{"compound": "S diffusion along the Σ19 (331)[1-10] symmetric tilt grain boundary in fcc Cu", "method": "PBEsol", "remark": "the same calculation in r2SCAN missed its lab check", "E_m(S_Cu–V_Cu) along [1-10] [eV]": 0.43, "E_m(S_Cu–V_Cu) along [11-6] [eV]": 0.53, "E_m of the S interstitial/interstitialcy along [1-10] [eV]": 0.48, "E_m of the S interstitial/interstitialcy along [11-6] [eV]": 1.35}